When thermal ALD of IrAl on Al/Ir-terminated IrAl(110) from IrCp(CO)2, then Al(CH3)2Cl, then H2 (doses: 10 Pa for 2 s then 100 Pa for 10 s then 100 Pa for 10 s, with 5 s purges) is calculated with a mean-field microkinetic model on RPBE//rev-vdW-DF2 (worse than guessing on published processes) (remark: this model missed its lab check; the window may not be saturated; the model has no sink for the precursor's carbon, so any that stays limits growth; saturation is unsure, as dense layers rebuild the surface), the lowest temperature of the ALD window (scanned from 50 to 400 °C) is 250 °C.
When AB-type thermal ALD of MoSi2 on silicon-terminated hexagonal MoSi2(10-11) (A = MoBr4, B = Si3H8) (doses: 10 Pa for 2 s then 100 Pa for 10 s, with 5 s purges) is calculated with a mean-field microkinetic model on optB88-vdW//rev-vdW-DF2 (worse than guessing on published processes) (remark: this model missed its lab check; growth from the precursor alone may be false; some by-products' volatility is assumed; saturation is unsure, as dense layers rebuild the surface; the window has gaps; a dose's limit may be the assumed depth at some temperatures; near this end, the cycles swing, perhaps falsely, and their mean is taken), the lowest temperature of the ALD window (scanned from 50 to 400 °C) is 125 °C.
When an AB-type thermal ALD process for Rh on Rh(111) (A = Rh(cod)Cp, B = H2O2) (doses: 10 Pa for 2 s then 100 Pa for 10 s, with 5 s purges, cod: 1,5-cyclooctadiene) is calculated with a mean-field microkinetic model on rev-vdW-DF2 (worse than guessing on published processes) (remark: this model missed its lab check; depends on steps whose barriers are unknown; the model has no sink for the precursor's carbon, so any that stays limits growth; rests on which adsorbates are assumed to crowd each other; the precursor may go on decomposing, so the real window may end far lower; the film may be impure; near this end, the cycles swing, perhaps falsely, and their mean is taken), the lowest temperature of the ALD window (scanned from 50 to 400 °C) is 225 °C.
When thermal atomic layer deposition of Pt on Pt(111) using PtF6, HI and H2, pulsed in that order (doses: 10 Pa for 2 s then 100 Pa for 10 s then 100 Pa for 10 s, with 5 s purges) is calculated with a mean-field microkinetic model on r²SCAN+rVV10//rev-vdW-DF2 (worse than guessing on published processes) (remark: this model missed its lab check), the lowest temperature of the ALD window (scanned from 50 to 400 °C) is 50 °C.
When thermal ALD of W on W(110) from WF6, then Si2H6 (doses: 10 Pa for 2 s then 100 Pa for 10 s, with 5 s purges) is calculated with a mean-field microkinetic model on r²SCAN+rVV10//rev-vdW-DF2 (worse than guessing on published processes) (remark: this model missed its lab check; some by-products' volatility is assumed), the lowest temperature of the ALD window (scanned from 50 to 400 °C) is 175 °C and the highest temperature of the ALD window (scanned from 50 to 400 °C) is 400 °C.